Calculated properties

## BiNi2Te3 (space group C2/m)
r2SCAN+rVV10 results
reflectance (450 nm): 56 %
reflectance (550 nm): 61 %
reflectance (633 nm): 61 %
reflectance (650 nm): 62 %

## La2Pd2Ga (space group P4/mbm)
r2SCAN meta-GGA results
absorption of a small sphere in water (400 to 700 nm): 19 μm²/μm³
absorption of a small sphere in water (700 to 1350 nm): 6.3 μm²/μm³

## FeOTe (space group Pmma, no. 51)
HSE06 hybrid DFT results
calculated band gap: 0.00 eV

## ZrCo₄Sn intermetallic (space group F4̄3m, no. 216)
r2SCAN meta-GGA results
states at the Fermi level: 1.08 per eV per atom